Within HSE06, oxygen-site chlorine paired with oxygen-site carbon (Cl_O–C_O) in beta-Ga2O3 (C2/m) (charge 0, spin 1/2, on the O site with 3 Ga at a mean 1.91 Å and the O site with 4 Ga at a mean 2.01 Å, about Cs symmetry, nucleus: Ga with 5 O at 1.91 to 2.09 Å and 1 C at 2.19 Å, 2.19 Å from the atom with the most spin) (remark: this charge is never the stable one; the isotropic part lacks core polarization) is found to have a smallest-magnitude principal value of the ⁶⁹Ga hyperfine tensor of 327 MHz, a ⁶⁹Ga principal hyperfine coupling constant (second largest in magnitude) of 330 MHz and a principal value of A(⁶⁹Ga) with the greatest magnitude of 433 MHz.

Within HSE06, the gallium vacancy paired with arsenic-site tellurium (V_Ga–Te_As) in cubic GaAs (charge 0, spin 1, about C3v symmetry, nucleus: Ga with 4 As at 2.45 to 2.46 Å, 4.82 Å from the atom with the most spin, mean of 6 alike) (remark: the ground state is unsure; probably depends on the cell's size; the isotropic part lacks core polarization) is found to have a smallest-magnitude principal value of the ⁶⁹Ga hyperfine tensor of -5.61 MHz, a ⁶⁹Ga principal hyperfine coupling constant (second largest in magnitude) of -5.87 MHz and a principal value of A(⁶⁹Ga) with the greatest magnitude of -6.12 MHz.

Ca on Ga's site next to Mn on Ga's site in wurtzite GaN (P63mc) (charge +1, spin 1, about Cs symmetry, nucleus: Ga with 4 N at 1.92 to 2.03 Å, 3.2 Å from the atom with the most spin, mean of 2 alike) was studied in HSE06 (remark: the isotropic part lacks core polarization), where its smallest-magnitude principal value of the ⁶⁹Ga hyperfine tensor equals 25.2 MHz, its ⁶⁹Ga principal hyperfine coupling constant (second largest in magnitude) equals 25.5 MHz and its principal value of A(⁶⁹Ga) with the greatest magnitude equals 31.0 MHz.